First-principles data

With r2SCAN+rVV10, we obtain for NaDyO$_2$ (space group I4$_1$/amd, no. 141) a density of 6.78 g/cm³ and an energy above competing phases of -127 meV/atom. Calculations on Tl$_7$Sc$_9$O$_{24}$ (space group R$\bar{3}$, no. 148) with r²SCAN yield a density of 6.98 g/cm³ and a cohesive energy of 5.41 eV/atom. Calculations on Zr$_3$AsSe (space group Pnma, no. 62) (treated as non-magnetic) with r²SCAN yield a density of 7.06 g/cm³, a cohesive energy of 5.66 eV/atom and a states at Fermi level of 0.596 per eV per atom. With r²SCAN, we obtain for Pa$_4$N$_5$Te$_3$ (space group I4/mmm, no. 139) a density of 9.42 g/cm³, an energy above competing phases of 11 meV/atom, a cohesive energy of 6.42 eV/atom and a states at Fermi level of 0.19 per eV per atom. With r²SCAN, we obtain for Ti$_4$O$_5$ (space group Im$\bar{3}$m, no. 229) a density of 4.92 g/cm³, a cohesive energy of 6.60 eV/atom and a states at Fermi level of 0.238 per eV per atom. With r²SCAN, we obtain for MnNi2Ag3 (space group Fd-3m) a density of 9.46 g/cm³, an energy above competing phases of 163 meV/atom, a cohesive energy of 3.48 eV/atom and a states at Fermi level of 0.36 per eV per atom. Calculations on PdAu$_4$ (space group I4/m, no. 87) with r²SCAN yield a density of 17.52 g/cm³, an energy above competing phases of -1 meV/atom, a cohesive energy of 3.61 eV/atom and a states at Fermi level of 0.29 per eV per atom. With r2SCAN+rVV10, we obtain for BaSn3 (space group P63/mmc) a density of 6.50 g/cm³, an energy above competing phases of 4 meV/atom, a cohesive energy of 3.70 eV/atom and a states at Fermi level of 0.40 per eV per atom. With r2SCAN+rVV10, we obtain for CsCu$_2$NbS$_4$ (space group P222$_1$, no. 17) a density of 3.64 g/cm³, an energy above competing phases of 34 meV/atom and a cohesive energy of 4.51 eV/atom. Calculations on MgZn2Be2Te5 (space group P-4m2) with SCAN yield a density of 5.03 g/cm³. Calculations on Li$_{60}$AgNb$_{11}$O$_{58}$(O$_2$) (space group Pm, no. 6) with r²SCAN yield a density of 3.25 g/cm³, an energy above competing phases of 27 meV/atom and a cohesive energy of 4.91 eV/atom. Calculations on NbCoSi (space group F$\bar{4}$3m, no. 216) with r²SCAN yield a density of 6.81 g/cm³, an energy above competing phases of 66 meV/atom and a cohesive energy of 5.90 eV/atom. With r2SCAN+U, we obtain for Ni$_{16}$CrSi$_7$O$_{32}$ (space group Cm, no. 8) a density of 4.94 g/cm³ and an energy above competing phases of 11 meV/atom. Calculations on Ta$_4$CoSe$_2$ (space group I4/mmm, no. 139) with r2SCAN+rVV10 yield a density of 12.52 g/cm³, a cohesive energy of 6.59 eV/atom and a states at Fermi level of 0.679 per eV per atom. Calculations on silver subfluoride (Ag2F) (space group P-3m1) with r²SCAN yield a density of 8.76 g/cm³, an energy above competing phases of -35 meV/atom, a cohesive energy of 3.04 eV/atom and a states at Fermi level of 0.11 per eV per atom. When it is measured, the density is 8.6 g/cm³ (298 K). Calculations on KTh$_2$Te$_2$Se (space group P$\bar{3}$m1, no. 164) with GGA-PBEsol yield a density of 7.31 g/cm³, an energy above competing phases of -27 meV/atom and a states at Fermi level of 0.50 per eV per atom. With r²SCAN, we obtain for AgBiS$_2$ (silver bismuth disulfide) (space group P3m1, no. 156) a density of 6.42 g/cm³, an energy above competing phases of 9 meV/atom and a cohesive energy of 3.08 eV/atom. As measured, AgBiS2 (phase not stated) has a density of 7.02 g/cm³ (300 K, X-ray density). With r²SCAN, we obtain for Bi$_3$Mn$_3$O$_{11}$ (space group Pn$\bar{3}$, no. 201) a density of 8.54 g/cm³, an energy above competing phases of -31 meV/atom and a cohesive energy of 4.50 eV/atom. Calculations on Ba$_{40}$RuBi$_{16}$O$_{15}$ (space group I4mm, no. 107) with r2SCAN+rVV10 yield a density of 6.24 g/cm³, an energy above competing phases of 81 meV/atom and a cohesive energy of 4.30 eV/atom. With GGA-PBEsol, we obtain for SnGeO3 (space group R-3) a density of 5.32 g/cm³ and an energy above competing phases of -20 meV/atom. With r2SCAN+U, we obtain for FeGa$_2$O$_4$ (space group I4$_1$/amd, no. 141) a density of 5.82 g/cm³ and an energy above competing phases of -25 meV/atom. Calculations on RbCu$_2$PaS$_4$ (space group C2/m, no. 12) with r²SCAN yield a density of 4.89 g/cm³, an energy above competing phases of -88 meV/atom and a cohesive energy of 4.64 eV/atom. Calculations on Hf$_2$IrZn (space group Fm$\bar{3}$m, no. 225) with r²SCAN yield a density of 14.46 g/cm³, an energy above competing phases of 118 meV/atom, a cohesive energy of 5.90 eV/atom and a states at Fermi level of 0.90 per eV per atom. With r²SCAN, we obtain for Sc6Ni15Si7 (space group R3m) a density of 6.16 g/cm³, an energy above competing phases of 42 meV/atom and a states at Fermi level of 0.67 per eV per atom. With r²SCAN, we obtain for Rh$_8$Cu$_3$ (space group R$\bar{3}$m, no. 166) a density of 11.57 g/cm³, an energy above competing phases of 28 meV/atom, a cohesive energy of 4.99 eV/atom and a states at Fermi level of 1.01 per eV per atom. Calculations on MgHfSe$_3$ (space group P6$_3$22, no. 182) with r²SCAN yield a density of 6.30 g/cm³, an energy above competing phases of 147 meV/atom and a cohesive energy of 4.51 eV/atom. With r²SCAN, we obtain for Pd$_2$AgHg (space group P4/mmm, no. 123) a density of 12.93 g/cm³, an energy above competing phases of -9 meV/atom, a cohesive energy of 3.07 eV/atom and a states at Fermi level of 0.22 per eV per atom. With r2SCAN+rVV10, we obtain for La5RhTe4 (space group P4/nmm) a density of 6.66 g/cm³, an energy above competing phases of 40 meV/atom, a cohesive energy of 5.29 eV/atom and a states at Fermi level of 0.60 per eV per atom. With r2SCAN+rVV10, we obtain for CuAsS$_2$ (space group Pnma, no. 62) a density of 4.45 g/cm³, an energy above competing phases of 46 meV/atom and a cohesive energy of 3.56 eV/atom. Calculations on Sc$_3$HfHgB$_7$ (space group P$\bar{3}$, no. 147) with r²SCAN yield a density of 7.14 g/cm³, an energy above competing phases of 21 meV/atom, a cohesive energy of 6.05 eV/atom and a states at Fermi level of 0.30 per eV per atom. Calculations on GdSc$_{30}$NbTe$_{16}$S$_{32}$ (space group P1, no. 1) with r2SCAN+rVV10 yield a density of 3.89 g/cm³, an energy above competing phases of 46 meV/atom and a cohesive energy of 5.34 eV/atom. Calculations on LaP$_3$N$_6$ (space group Pa$\bar{3}$, no. 205) with r²SCAN yield a density of 4.10 g/cm³, an energy above competing phases of 13 meV/atom and a cohesive energy of 5.19 eV/atom.